Calculated properties

Q: What does r2SCAN give for Ni substituting for Co in Fe6CoPt [Pmmm] (1 in 4)?
A: The density of states within about 0.4 eV of the Fermi energy is 0.548 states/eV per atom, the spin polarisation of the electronic states near the Fermi level is -51.57 %, the net spin magnetic moment per cell is 77.2 μ_B and the largest local magnetic moment (spin contribution) is 3.093 μ_B.

Q: What does r2SCAN give for a substitutional Zn impurity at the In site in tetragonal InCu₄Ti₃ [P4/mmm] (1 in 4)?
A: The density of states within about 0.4 eV of the Fermi energy is 0.652 states/eV per atom, the spin polarisation of the electronic states near the Fermi level is 12.77 %, the net spin magnetic moment per cell is 9.549 μ_B and the largest local magnetic moment (spin contribution) is 0.973 μ_B.

Q: What does HSE06 give for monoclinic Hf₄MgS₈ [C2/m]?
A: The density of states within about 0.4 eV of the Fermi energy is 0.289 states/eV per atom.

Q: What does Stillinger-Weber (force field) give for monoclinic HgZnCd₂Se₂Te₂ [Cm]?
A: The vt (polycrystal) is 1.799 km s⁻¹ and the ΘD (elastic) is 194.3 K.

Q: What does BEEF-vdW give for orthorhombic Ti₃Ta₂C₅ [Immm] (remark: doubtful: it includes the strain energy of another functional's geometry)?
A: The enthalpy of formation is -0.84 eV atom⁻¹.

Q: What does TPSS give for a neutral La vacancy in MgLaNi4 [F-43m] (24-atom cell, from the pure elements) (remark: doubtful: it includes the strain energy of another functional's geometry)?
A: The ΔEf is 3.14 eV.

Q: What does revM11 give for pyrite-type SiN₂?
A: The calculated largest eigenvalue gap in the neighborhood of the Fermi level is 12.70 eV and the calculated highest occupied to lowest unoccupied eigenvalue gap is 12.70 eV.

Task: estimate the r2SCAN result for a substitutional Bi impurity at the Se site in rhombohedral ZnMgSeTe [R3m] (1 in 16).
Answer: calculated largest eigenvalue gap in the neighborhood of the Fermi level 1.312 eV and calculated highest occupied to lowest unoccupied eigenvalue gap 0.478 eV

Q: What does PET-OMAD-S (machine-learned potential) give for a (101̄0) slab of hexagonal Ti₂NSb [P6₃/mmc] (13.9 Å film)?
A: The γ_surf is 1.77 J m-2.

Task: estimate the BLYP result for a (1 0 0) slab of tetragonal Zn₅Pd₂Ir [I4/mmm] (3.9 Å film).
Answer: calculated Eg 0.00 eV

Q: What does HISS give for neutral Al on the C site in hexagonal Al₂C [P6₃/mmc] (54-atom cell)?
A: The density of states within about 0.4 eV of the Fermi energy is 0.113 states/eV per atom.

Task: estimate the PBEsol+DMFT result for orthorhombic TiZr₂O₄ [Fmmm].
Answer: largest persistent d-electron local moment in the paramagnet 0.303 μ_B, maximum equal-time d-shell moment 1.453 μ_B and quasiparticle mass renormalization 1.316

Q: What does r2SCAN give for In substituting for Ca (8-fold site) in Ca4IrO6 [R-3c] (1 in 16)?
A: The net spin magnetic moment per cell is 3 μ_B and the largest local magnetic moment (spin contribution) is 0.445 μ_B.

Task: estimate the r2SCAN+D3(BJ) result for a (1 0 0) slab of orthorhombic NbTiO₄ [Pmma] (5.8 Å film) (remark: doubtful: it includes the strain energy of another functional's geometry).
Answer: γ_surf 0.33 J m-2

Q: What does GFN1-xTB (tight binding) give for neutral Mo on the W site in orthorhombic ReMoW₂S₈ [Imm2] (24-atom cell) (remark: doubtful: it relaxed to a cell whose proportions differ from the given one's by over 8%)?
A: The density of states within about 0.4 eV of the Fermi energy is 0.220 states/eV per atom.

Task: estimate the MS0 result for tetragonal Al₅NiRu₅Nb [I4̄m2].
Answer: density of states within about 0.4 eV of the Fermi energy 0.407 states/eV per atom

Q: What does r2SCAN give for As substituting for Te in Hg4S2SeTe [I-42m] (1 in 4)?
A: The substitutional energy is 1.02 eV.

Q: What does r2SCAN give for Nb substituting for Y in YVO4 [I41/amd] (1 in 6)?
A: The substitutional energy is 5.30 eV.

Q: What does HSEsol give for orthorhombic Zr₃B₄ [Immm]?
A: The density of states within about 0.2 eV of the Fermi energy is 0.330 states/eV per atom.

Q: What does HSE06 give for a (1 0 0) slab of tetragonal TiBa₂Se₄ [I4/mmm] (7.4 Å film) (remark: doubtful: the cell's symmetry or starting geometry may have kept it from a lower structure)?
A: The electron affinity (EA) is 4.01 eV.

Q: What does HSE06 give for a neutral As monovacancy (site 1 of 3) in tetragonal Al₆PAs₅ [P4̄m2] (48-atom cell)?
A: The calculated highest occupied to lowest unoccupied eigenvalue gap is 0.000 eV and the largest local magnetic moment (spin contribution) is 0.053 μ_B.

Q: What does HSE06 give for tetragonal Pd₈Cr [I4/mmm] (remark: not the ground state)?
A: The density of states within about 0.2 eV of the Fermi energy is 0.653 states/eV per atom, the spin polarisation of the electronic states near the Fermi level is 65.13 % and the largest local magnetic moment (spin contribution) is 3.569 μ_B.

Task: estimate the SevenNet-l3i5 (machine-learned potential) result for Ta4HfV3C6 [P1].
Answer: enthalpy of formation -0.59 eV atom⁻¹

Q: What does HSE06 give for the (11-20) surface of RhAl3 [P63/mmc] (10.6 Å film)?
A: The density of states within about 0.2 eV of the Fermi energy is 0.215 states/eV per atom.